DFT results

## AlAs [F-43m], in compression along [111], other stresses relaxed
r2SCAN results
remark: past the first instability in r2SCAN
lowest normal-mode frequency of a small supercell at 20% compression strain (center-of-mass translations omitted, negative for an unstable mode): -2.64 THz

## Be1 Cu1 [Pm3̄m, no. 221], in tension along [110], other stresses relaxed
r2SCAN results
lowest normal-mode frequency of a small supercell at tensile strain ε = 5% (centre-of-mass translations omitted, negative for an unstable mode): 1.62 THz

## S2 Sn1 [P3̄m1, no. 164], 1T polytype, in shear on (0001) along [2-1-10], other stresses relaxed
r²SCAN+rVV10 results
remark: the indices depend on the axes' setting, which may be turned 180° about c from the usual one
lowest phonon frequency on a small supercell's q-grid at shear strain γ = 6.1% (zone-center acoustic modes omitted, negative for an unstable mode): 1.58 THz

## GaP [F-43m], in shear on (111) along [1-10], other stresses relaxed
r2SCAN results
lowest phonon frequency on a small supercell's q-grid at shear strain γ = 28% (zone-center acoustic modes omitted, negative for an unstable mode): 2.26 THz